Computed values

SrCu3Zr4O12 (Im-3); r2SCAN+SOC; Cu orbital moment for magnetization along the a axis: 0.044 μ_B